TaPt₆Pb intermetallic (space group Amm2, #38), -1% (100) biaxial strain; EAM (force field) (remark: doubtful: it relaxed to a cell whose proportions differ from the given one's by over 8%); cell volume per atom 17.8 Å³/atom